Simulation summary

[DFT (PBE)] Hf5C2N3 (R-3m), (100) surface, 5.6 Å film: work function = 4.89 eV
[DFT (PBEsol)] Cu3InO2 (R-3m), (0001) surface, 9.7 Å film: work function = 4.62 eV